Simulation summary

LDA predicts that Ca$_2$B$_2$SiO$_7$ in P$\bar{4}$2$_1$m has a theoretical smallest direct gap of 5.909 eV.